We ran HSE06 ΔSCF on a Si atom (bonded to 4 Si at 2.35 to 2.37 Å; 2.6 Å from the defect's centre; 8.7 Å into the Si from the interface) at interstitial H (charge -1; 8.8 Å into the Si from the interface) in a stack of SiO2 on Si(001) under 1.5% biaxial tension (remark: atoms' shifts narrowly missed their lab check; one small model of the interface; the frozen core made Si's shifts 12% too large in test molecules) and found that its EB(Si 2p, with defect) − EB(Si 2p, same atom without defect) is -0.64 eV.